First-principles data

C dangling bond (three Si back bonds) near the interface of SiO₂ with the polar faces of 4H-SiC, 0.8 Å into the 4H-SiC from interface 2, the C face, (000-1), of 4H-SiC against SiO2, total charge 0, reaction: C• + H2 → C-H + H
functional: LC-ωPBE
remark: one path at one site in one model; the same calculation in HSE06 missed its lab check
E_IS relative to neutral DB + H₂(g): 0.44 eV
transition-state energy relative to the isolated neutral dangling bond and gas-phase H₂: 0.64 eV
reaction energy referenced to isolated reactants, with the products fully separated: -0.02 eV